Calculated properties

Tin replacing bismuth (Sn_Bi) (site 2 of 2) in InBi₂ScO₆ in R3, #146 (1 of 8 replaced) was studied in PBEsol, where its ΔE_sub equals 0.44 eV.
Within HSE06, gold replacing copper (Au_Cu) (site 2 of 2) in InCu₃ in I4/mmm, #139 (1 of 24 replaced) is found to have a ΔE_sub of -0.23 eV.
Within HSE06, In₆P₄SbAs in C222, #21 is found to have a CBM effective mass of 0.06 m_e.
Within r²SCAN+SOC, a (11-20)-oriented surface of Ga₅Sr in P6/mmm, #191 (11.4 Å slab) (remark: doubtful: it includes the strain energy of another functional's geometry) is found to have a γ_surf of 0.66 J/m2.
Within r²SCAN+SOC, CuZr₂Te₄ in Fd-3m, #227 is found to have a density of states N(E) averaged over approximately E_F ± 0.4 eV of 0.473 states/eV per atom.
Within PBEsol, Mo substituting for Ti in Heusler TiCo2Sn in Fm-3m (12.5% Mo) is found to have a lattice constant a of 6.009 Å, a ⟨d_NN⟩ (dopant site, 8-fold coordination) of 2.598 Å and a ΔV/V (per-atom volumes) of 0.258 %.
Within PBEsol, mercury replacing lithium (Hg_Li) in ilmenite-type NbLiO₃ in R-3, #148 (1 of 8 replaced) is found to have a total spin magnetic moment of the cell of 0.971 μ_B and a largest on-site spin moment of 0.182 μ_B.
Neutral interstitial carbon (Cᵢ) in Si₈C₇Ge in F-43m, #216 (periodic cell with 64 atoms) was studied in r2SCAN, where its total spin magnetic moment of the cell equals 2 μ_B and its largest on-site spin moment equals 0.314 μ_B.
Within PET-OMat-S (machine-learned potential), the neutral rubidium vacancy (V_Rb) in GaRbP in C2/m, #12 (relative to the pure elements, supercell of 36 atoms) is found to have a ΔE_f of 0.62 eV.
MnSbO4 in P2/c was studied in PBEsol, where its cell volume per atom equals 10.8 Å³/atom.
Ti13Mo13Si2C24 in R3 (close pair) was studied in PBEsol (remark: doubtful: the reference from which the result counts may be unsound), where its pair association energy (negative favors association) equals -3.329 eV.
Neutral germanium on the bismuth site (Ge_Bi) in La₆GeBi₂Te₃ in C2/m, #12 (periodic cell with 36 atoms) was studied in optPBE-vdW, where its density of states N(E) averaged over approximately E_F ± 0.4 eV equals 0.405 states/eV per atom.
Within r²SCAN+SOC, a (110)-oriented surface of Sc₅GeTe₄ in I4/m, #87 (12.9 Å slab) is found to have a density of states N(E) averaged over approximately E_F ± 0.2 eV of 0.638 states/eV per atom.
A (100)-oriented surface of AlVO₃ in P2₁/m, #11 (19.6 Å slab) was studied in PBEsol (remark: not the ground state), where its γ_surf equals 1.42 J/m2.
Niobium replacing molybdenum (Nb_Mo) (site 2 of 2) in MoY₃O₆ in R-3, #148 (1 of 4 replaced) was studied in r²SCAN+D3(BJ)-ATM, where its total spin magnetic moment of the cell equals 11 μ_B and its largest on-site spin moment equals 1.979 μ_B.
A (11-20)-oriented surface of CaMg₂PBi in P3m1, #156 (8.9 Å slab) was studied in PBEsol, where its ionization potential equals 4.25 eV.